Computed values

Na2SeO3 in P321, neutral Na vacancy (site 2 of 3), 36-atom cell by PBEsol → total spin moment per cell 0.999 Bohr magnetons, largest local magnetic moment (spin contribution) 0.095 Bohr magnetons
Na<sub>3</sub>PSe<sub>4</sub> in P-42<sub>1</sub>c by revTPSS → reciprocal of the direction-averaged inverse hole effective mass 0.746 mₑ